We ran r2SCAN + SOC on K<sub>2</sub>AcSbTe<sub>4</sub> [P2/m] and found that its valence-band spin splitting is 0.00 meV, its VB spin-splitting coefficient α is 0.00 eV Å, its conduction band spin-splitting energy is 0.00 meV and its conduction-band spin-splitting coefficient α is 0.00 eV Å.

We ran r2SCAN + SOC on CsNaZnS2 [C2/c] and found that its valence-band spin splitting is 0.00 meV, its VB spin-splitting coefficient α is 0.00 eV Å, its conduction band spin-splitting energy is 0.00 meV and its conduction-band spin-splitting coefficient α is 0.00 eV Å.

We ran r2SCAN + SOC on Sr<sub>3</sub>SnS<sub>4</sub> [Pmmm] and found that its valence-band spin splitting is 0.00 meV, its VB spin-splitting coefficient α is 0.00 eV Å, its conduction band spin-splitting energy is 0.00 meV and its conduction-band spin-splitting coefficient α is 0.00 eV Å.

We ran r2SCAN + SOC on RaSrAl<sub>4</sub>O<sub>8</sub> [Imm2] and found that its valence-band spin splitting is 1 meV and its conduction band spin-splitting energy is 0.00 meV.

We ran r2SCAN + SOC on Na<sub>3</sub>SiTe<sub>3</sub> [P2<sub>1</sub>/c] and found that its valence-band spin splitting is 0.00 meV, its VB spin-splitting coefficient α is 0.00 eV Å, its conduction band spin-splitting energy is 0.00 meV and its conduction-band spin-splitting coefficient α is 0.00 eV Å.

When CsWO<sub>2</sub>F<sub>3</sub> [Imma] is calculated with r2SCAN + SOC, the valence-band spin splitting is 0.00 meV, the VB spin-splitting coefficient α is 0.00 eV Å, the conduction band spin-splitting energy is 0.00 meV and the conduction-band spin-splitting coefficient α is 0.00 eV Å.

We ran r2SCAN + SOC on CsSF5 [P21/m] and found that its valence-band spin splitting is 0.00 meV, its VB spin-splitting coefficient α is 0.00 eV Å, its conduction band spin-splitting energy is 0.00 meV and its conduction-band spin-splitting coefficient α is 0.00 eV Å.

When C30H22Br8Cd2N4O12 [P-1] is calculated with r2SCAN + SOC, the valence-band spin splitting is 0.00 meV, the VB spin-splitting coefficient α is 0.00 eV Å, the conduction band spin-splitting energy is 0.00 meV and the conduction-band spin-splitting coefficient α is 0.00 eV Å.

When Sb(HF<sub>2</sub>)F<sub>4</sub> [C2/m] is calculated with r2SCAN + SOC, the valence-band spin splitting is 0.00 meV, the VB spin-splitting coefficient α is 0.00 eV Å, the conduction band spin-splitting energy is 0.00 meV and the conduction-band spin-splitting coefficient α is 0.00 eV Å.

We ran r2SCAN + SOC on Na<sub>2</sub>AsS<sub>3</sub> [C2/m] and found that its valence-band spin splitting is 0.00 meV, its VB spin-splitting coefficient α is 0.00 eV Å, its conduction band spin-splitting energy is 0.00 meV and its conduction-band spin-splitting coefficient α is 0.00 eV Å.

We ran r2SCAN + SOC on InCrO<sub>4</sub>Cl [C2/m] and found that its valence-band spin splitting is 0.00 meV, its VB spin-splitting coefficient α is 0.00 eV Å, its conduction band spin-splitting energy is 0.00 meV and its conduction-band spin-splitting coefficient α is 0.00 eV Å.

We ran r2SCAN + SOC on C<sub>11</sub>H<sub>12</sub>N<sub>6</sub>O<sub>3</sub> [Cc] and found that its valence-band spin splitting is 0.00 meV and its conduction band spin-splitting energy is 0.00 meV.

We ran r2SCAN + SOC on Cs<sub>2</sub>PdC<sub>2</sub> [P-3m1] and found that its valence-band spin splitting is 0.00 meV, its VB spin-splitting coefficient α is 0.00 eV Å, its conduction band spin-splitting energy is 0.00 meV and its conduction-band spin-splitting coefficient α is 0.00 eV Å.

When RbOH·H<sub>2</sub>O [P2<sub>1</sub>/c] is calculated with r2SCAN + SOC, the valence-band spin splitting is 0.00 meV, the VB spin-splitting coefficient α is 0.00 eV Å, the conduction band spin-splitting energy is 0.00 meV and the conduction-band spin-splitting coefficient α is 0.00 eV Å.

When NaSr<sub>3</sub>Cl<sub>7</sub> [Cmcm] is calculated with r2SCAN + SOC, the valence-band spin splitting is 0.00 meV, the VB spin-splitting coefficient α is 0.00 eV Å, the conduction band spin-splitting energy is 0.00 meV and the conduction-band spin-splitting coefficient α is 0.00 eV Å.

We ran r2SCAN + SOC on Rb<sub>4</sub>BeH<sub>6</sub> [Cm] and found that its valence-band spin splitting is 6 meV and its conduction band spin-splitting energy is 7 meV.

We ran r2SCAN + SOC on LiCaP [Pnma] and found that its valence-band spin splitting is 0.00 meV, its VB spin-splitting coefficient α is 0.00 eV Å, its conduction band spin-splitting energy is 0.00 meV and its conduction-band spin-splitting coefficient α is 0.00 eV Å.

When KYP<sub>2</sub>S<sub>6</sub> [P-1] is calculated with r2SCAN + SOC, the valence-band spin splitting is 0.00 meV, the VB spin-splitting coefficient α is 0.00 eV Å, the conduction band spin-splitting energy is 0.00 meV and the conduction-band spin-splitting coefficient α is 0.00 eV Å.

When KTl<sub>2</sub>I<sub>3</sub> [Immm] is calculated with r2SCAN + SOC, the valence-band spin splitting is 0.00 meV, the VB spin-splitting coefficient α is 0.00 eV Å, the conduction band spin-splitting energy is 0.00 meV and the conduction-band spin-splitting coefficient α is 0.00 eV Å.

We ran r2SCAN + SOC on C<sub>13</sub>H<sub>20</sub>O<sub>7</sub> [P2<sub>1</sub>] and found that its valence-band spin splitting is 0.00 meV and its conduction band spin-splitting energy is 0.00 meV.

When K<sub>2</sub>LiPaO<sub>4</sub> [P2/m] is calculated with r2SCAN + SOC, the valence-band spin splitting is 0.00 meV, the VB spin-splitting coefficient α is 0.00 eV Å, the conduction band spin-splitting energy is 0.00 meV and the conduction-band spin-splitting coefficient α is 0.00 eV Å.

We ran r2SCAN + SOC on C<sub>8</sub>H<sub>14</sub>N<sub>2</sub>O<sub>9</sub>Sr [C2/c] and found that its valence-band spin splitting is 0.00 meV, its VB spin-splitting coefficient α is 0.00 eV Å, its conduction band spin-splitting energy is 0.00 meV and its conduction-band spin-splitting coefficient α is 0.00 eV Å.

We ran r2SCAN + SOC on C<sub>6</sub>H<sub>10</sub>ClNO [C2/c] and found that its valence-band spin splitting is 0.00 meV, its VB spin-splitting coefficient α is 0.00 eV Å, its conduction band spin-splitting energy is 0.00 meV and its conduction-band spin-splitting coefficient α is 0.00 eV Å.

We ran r2SCAN + SOC on C<sub>2</sub>H<sub>3</sub>KN<sub>8</sub>O<sub>2</sub> [P-1] and found that its valence-band spin splitting is 0.00 meV, its VB spin-splitting coefficient α is 0.00 eV Å, its conduction band spin-splitting energy is 0.00 meV and its conduction-band spin-splitting coefficient α is 0.00 eV Å.